First-principles data

| Formula | System | Theory | Remark | Result |
|---|---|---|---|---|
| gaseous SiF2Cl2 | name: dichlorodifluorosilane | binary-encounter-Bethe (BEB) theory on Hartree-Fock orbitals with an ωB97M-V threshold | - | peak value of the total electron ionisation cross-section Q$_{ion}$ 9.35 Å² |
| intermediate in the aqueous oxidation of the Si-Si bond of SiH(OH)2-SiH3 (a cluster model of silicon) by H2O2 | 3 further explicit waters, etchant at 1 mol/L, multistep oxidation; at this point: adduct | B3LYP-D4/C-PCM | - | distance between the central Si and the leaving Si 2.359 angstrom |
| the aqueous cleavage of the Si-O bond of Si(OSi(OH)3)(OH)2-OSi(OH)3 (a cluster model of SiO2) by F⁻ | 3 further explicit waters, etchant at 1 mol/L, associative path | ωB97M-V/SMD//B3LYP-D4 | this method missed its lab check | Gibbs free energy of the reactant complex relative to the separated reactants at 25 °C -10.3 kJ mol⁻¹; ΔG‡(TS1) vs. separated reactants (Si–F formation, 25 °C) 26.7 kJ mol⁻¹; ΔG of the adduct intermediate with respect to the separate reactants at 25 °C 4.5 kJ mol⁻¹; Gibbs free energy of TS2 (Si–O bond cleavage) relative to the separated reactants at 25 °C 42.4 kJ mol⁻¹; ΔG of the product complex vs. separated reactants (25 °C) 14.9 kJ mol⁻¹ |
| single palladium atom on free-standing graphene with a C monovacancy under a 6% biaxial tensile strain | initial adsorption site, periodic layer of 71 atoms per supercell | r2SCAN+rVV10 | - | adatom-side work function 4.44 eV |
| gaseous Co(CO)(NO)(PF3) | name: carbonyl(nitrosyl)(trifluorophosphine)cobalt | ωB97M-V//ωB97X-D3(BJ) | not checked against measurements; spin-contaminated | vertical ionisation energy (VIE) 8.01 eV; AIE 7.32 eV; vertical electron affinity 1.22 eV; adiabatic electron affinity (AEA) 1.79 eV; vertical detachment energy (VDE) of the anion 2.32 eV |
| a-HfO$_{2}$ (6.7 OH/nm²) | tetrakis(dimethylamido)hafnium adsorbed on a full inhibitor layer of trichloro(propyl)silane (bound by Si(nPr)Cl3 + H* → SiC3H7Cl2* + HCl; 2.5 per nm²), 10 Pa gas pressure, 1.19 nm² cell | transition-state theory on optB88-vdW//r2SCAN+rVV10 | not checked against measurements; one patch of a glass that a learned potential made; with estimated vibrations | log10 of the equilibrium fractional coverage by the intact molecule at 250 °C, ignoring reactions -4.8 |
| cleavage of the Si–C bond in SiF$_{3}$-CH(SiH$_{3}$)$_{2}$ (model cluster for SiC or SiCO) by aqueous HF$_{2}$⁻ | 3 additional explicit H₂O, etchant at 1 mol L⁻¹, associative reaction path | ωB97M-V/SMD//B3LYP-D4 | this method missed its lab check | Gibbs free energy of the reactant complex relative to the separated reactants at 25 °C 22.4 kJ mol⁻¹; ΔG‡(TS1) vs. separated reactants (Si–F formation, 25 °C) 26.0 kJ mol⁻¹; free energy of intermediate 1 (adduct) at 25 °C with respect to the separated reactants -10.7 kJ mol⁻¹; ΔG(TS2, Si–F formation + H transfer) vs. separated reactants at 25 °C 13.4 kJ mol⁻¹; Gibbs free energy of the second intermediate (adduct) relative to the separated reactants at 25 °C 6.0 kJ mol⁻¹; Gibbs energy of the third transition state relative to the separated reactants (Si-C breaks and 3 H transfers, 25 °C) 92.3 kJ/mol |
| gas-phase dissociation InCl2(NMe3)⁻ → InCl2⁻ + NMe3 | - | ωB97M-V//ωB97X-D3(BJ) | not checked against measurements | 0 K dissociation energy 0.47 eV |
| dipolar dissociation (DD) channel e⁻ + ReI$_{4}$ → I⁻ + [ReI$_{3}$]⁺ + e⁻ (gas phase) | - | ωB97M-V//ωB97X-D3(BJ) | not checked against measurements | thermochemical threshold E$_{th}$(0 K) 6.86 eV |
| atomic Cl overlayer on Si-terminated IrSi(011), with axes b < a < c | supercell area of 1.57 nm² | rev-vdW-DF2 | not checked against measurements | adsorbate formation energy averaged over the layer, 10.2 nm⁻², with the chemical potential set by Cl$_{2}$(g) -1.75 eV |
| fluorinated β-Ga2O3(010), with 11.6 F per nm² | ligand transfer F* + NbCl5 → Cl* + NbFCl4, which hands Cl to a top Ga atom (originally bonded to 3 F and 2 O), 1.37 nm² cell | rev-vdW-DF2//r2SCAN+rVV10 | not checked against measurements; the surface is metastable, as it has a lower form | ΔE$_{ads}$ before reaction (negative if bound) -1.61 eV; E(adsorbed products) − E(separated reactants) -1.17 eV |
| underdense amorphous InGaZnO$_{4}$ of density 5.53 g/cm³ | Zn atom (with a share of the trapped electrons; neighbours O at 1.90 and 1.94 Å; nearest metal Ga at 2.57 Å; 1.44 Å from the defect) at an O vacancy (charge 0; the missing O was bonded to 1 In, 1 Ga and 1 Zn; nearest metals Zn at 1.4 Å, Ga at 1.7 Å, In at 1.9 Å, Zn at 2.8 Å and Zn at 3.4 Å) | DFT (r2SCAN) | such values missed their lab check; a learned potential made the glass | electric quadrupole interaction constant C_Q(⁶⁷Zn) 45.9 MHz; asymmetry parameter η of the electric field gradient tensor 0.14 |